Calculated properties

Task: estimate the PBEsol0+SOC result for ordered Cd₀.₈Hg₀.₂Se (R3m) (at 8 GPa).
Answer: computed VBM–CBM gap 1.62 eV